Computed values

Within r2SCAN+rVV10 shifted to the HSE06 gap, RuRbCs2Cl6 [Fm-3m] is found to have a coefficient of direct absorption for 589 nm light of 0.00 per μm and an ideal solar cell efficiency for a 0.5 μm thick absorber with direct absorption only of 5.2 %.
AlCoNbLi [F-43m] was studied in r2SCAN shifted to the HSE06 gap, where its coefficient of direct absorption for 589 nm light equals 40 per μm and its ideal solar cell efficiency for a 0.5 μm thick absorber with direct absorption only equals 15.7 %.
Rh2Pb2O7 [Fd-3m] was studied in r2SCAN shifted to the HSE06 gap, where its coefficient of direct absorption for 589 nm light equals 110 per μm and its ideal solar cell efficiency for a 0.5 μm thick absorber with direct absorption only equals 25.0 %.
K2FrAs [Fm-3m] was studied in r2SCAN+rVV10 shifted to the HSE06 gap, where its coefficient of direct absorption for 589 nm light equals 14 per μm and its ideal solar cell efficiency for a 0.5 μm thick absorber with direct absorption only equals 31.5 %.
Al6Sr4PoO12 [I-43m] was studied in r2SCAN shifted to the HSE06 gap + SOC, where its coefficient of direct absorption for 589 nm light equals 0.00 per μm and its ideal solar cell efficiency for a 0.5 μm thick absorber with direct absorption only equals 7.6 %.
spinel MgY2Se4 was studied in r2SCAN+rVV10 shifted to the HSE06 gap, where its coefficient of direct absorption for 589 nm light equals 0.00 per μm and its ideal solar cell efficiency for a 0.5 μm thick absorber with direct absorption only equals 4.7 %.
Within r2SCAN+rVV10 shifted to the HSE06 gap, EuNaRb2Cl6 [Fm-3m] is found to have a coefficient of direct absorption for 589 nm light of 0.00 per μm and an ideal solar cell efficiency for a 0.5 μm thick absorber with direct absorption only of 8.8 %.
Fr2CuAsBr6 [Fm-3m] was studied in r2SCAN+rVV10 shifted to the HSE06 gap, where its coefficient of direct absorption for 589 nm light equals 0.00 per μm and its ideal solar cell efficiency for a 0.5 μm thick absorber with direct absorption only equals 5.2 %.
Within r2SCAN+rVV10 shifted to the HSE06 gap, VAu3Te4 [P-43m] is found to have a coefficient of direct absorption for 589 nm light of 43 per μm and an ideal solar cell efficiency for a 0.5 μm thick absorber with direct absorption only of 17.9 %.
NpPbRb2O6 [Fm-3m] was studied in r2SCAN shifted to the HSE06 gap, where its coefficient of direct absorption for 589 nm light equals 0.00 per μm and its ideal solar cell efficiency for a 0.5 μm thick absorber with direct absorption only equals 4.7 %.
Within r2SCAN shifted to the HSE06 gap, PtS2 [Fd-3m] is found to have a coefficient of direct absorption for 589 nm light of 0.00 per μm and an ideal solar cell efficiency for a 0.5 μm thick absorber with direct absorption only of 17.5 %.
Within r2SCAN shifted to the HSE06 gap, half-Heusler PtScSb is found to have a coefficient of direct absorption for 589 nm light of 19 per μm and an ideal solar cell efficiency for a 0.5 μm thick absorber with direct absorption only of 20.9 %.
ZrKCs2Cl6 [Fm-3m] was studied in r2SCAN+rVV10 shifted to the HSE06 gap, where its coefficient of direct absorption for 589 nm light equals 0.00 per μm and its ideal solar cell efficiency for a 0.5 μm thick absorber with direct absorption only equals 6.3 %.
pyrochlore Ca2Sb2O7 was studied in r2SCAN shifted to the HSE06 gap, where its coefficient of direct absorption for 589 nm light equals 1.1 per μm and its ideal solar cell efficiency for a 0.5 μm thick absorber with direct absorption only equals 21.3 %.
TiEuF6 [Fm-3m] was studied in r2SCAN shifted to the HSE06 gap, where its coefficient of direct absorption for 589 nm light equals 0.00 per μm.
Within r2SCAN shifted to the HSE06 gap, Hf3Pt3Sb4 [I-43d] is found to have a coefficient of direct absorption for 589 nm light of 47 per μm and an ideal solar cell efficiency for a 0.5 μm thick absorber with direct absorption only of 23.0 %.
SnPtYLi [F-43m] was studied in r2SCAN shifted to the HSE06 gap, where its coefficient of direct absorption for 589 nm light equals 38 per μm and its ideal solar cell efficiency for a 0.5 μm thick absorber with direct absorption only equals 14.9 %.
Within r2SCAN+U shifted to the HSE06 gap, CeMn3Cr4O12 [Im-3] is found to have a coefficient of direct absorption for 589 nm light of 0.00 per μm and an ideal solar cell efficiency for a 0.5 μm thick absorber with direct absorption only of 2.1 %.
Within r2SCAN shifted to the HSE06 gap + SOC, AuAsF6 [Ia-3] is found to have a coefficient of direct absorption for 589 nm light of 0.066 per μm and an ideal solar cell efficiency for a 0.5 μm thick absorber with direct absorption only of 11.3 %.
Within r2SCAN shifted to the HSE06 gap, Pu3ZnK4O12 [Im-3m] is found to have a coefficient of direct absorption for 589 nm light of 7.0 per μm and an ideal solar cell efficiency for a 0.5 μm thick absorber with direct absorption only of 20.4 %.
Within r2SCAN+rVV10 shifted to the HSE06 gap, ordered CsSn0.25Ge0.75Br3 [Im-3m] is found to have a coefficient of direct absorption for 589 nm light of 15 per μm and an ideal solar cell efficiency for a 0.5 μm thick absorber with direct absorption only of 24.1 %.
Co2HgS4 [Fd-3m] was studied in r2SCAN shifted to the HSE06 gap, where its coefficient of direct absorption for 589 nm light equals 3.6 per μm and its ideal solar cell efficiency for a 0.5 μm thick absorber with direct absorption only equals 14.3 %.
Cs3SbTe4 [I-43m] was studied in r2SCAN+rVV10 shifted to the HSE06 gap, where its coefficient of direct absorption for 589 nm light equals 2.0 per μm and its ideal solar cell efficiency for a 0.5 μm thick absorber with direct absorption only equals 16.7 %.
Within r2SCAN shifted to the HSE06 gap, TiPtBa2O6 [Fm-3m] is found to have a coefficient of direct absorption for 589 nm light of 0.00 per μm and an ideal solar cell efficiency for a 0.5 μm thick absorber with direct absorption only of 9.1 %.
Within r2SCAN shifted to the HSE06 gap, Ru2Ga2Cu3CaO12 [Pn-3] is found to have a coefficient of direct absorption for 589 nm light of 19 per μm and an ideal solar cell efficiency for a 0.5 μm thick absorber with direct absorption only of 26.0 %.
Within r2SCAN+rVV10 shifted to the HSE06 gap, EuNaFr2Cl6 [Fm-3m] is found to have a coefficient of direct absorption for 589 nm light of 0.00 per μm and an ideal solar cell efficiency for a 0.5 μm thick absorber with direct absorption only of 10.3 %.
VTl3S4 [I-43m] was studied in r2SCAN+rVV10 shifted to the HSE06 gap, where its coefficient of direct absorption for 589 nm light equals 0.00 per μm and its ideal solar cell efficiency for a 0.5 μm thick absorber with direct absorption only equals 8.2 %.
Pb2Eu2O7 [Fd-3m] was studied in r2SCAN shifted to the HSE06 gap, where its coefficient of direct absorption for 589 nm light equals 0.00 per μm and its ideal solar cell efficiency for a 0.5 μm thick absorber with direct absorption only equals 12.9 %.
MoFe3Sr4O12 [Im-3m] was studied in r2SCAN+U shifted to the HSE06 gap, where its coefficient of direct absorption for 589 nm light equals 19 per μm and its ideal solar cell efficiency for a 0.5 μm thick absorber with direct absorption only equals 33.1 %.
Within r2SCAN shifted to the HSE06 gap, Bi4Ni3Zr3 [I-43d] is found to have a coefficient of direct absorption for 589 nm light of 85 per μm and an ideal solar cell efficiency for a 0.5 μm thick absorber with direct absorption only of 16.4 %.
Sr4SiAs4 [P-43n] was studied in r2SCAN+rVV10 shifted to the HSE06 gap, where its coefficient of direct absorption for 589 nm light equals 4.4 per μm and its ideal solar cell efficiency for a 0.5 μm thick absorber with direct absorption only equals 23.0 %.
WO2 [Fm-3m] was studied in r2SCAN+U shifted to the HSE06 gap, where its coefficient of direct absorption for 589 nm light equals 0.00 per μm and its ideal solar cell efficiency for a 0.5 μm thick absorber with direct absorption only equals 0.1 %.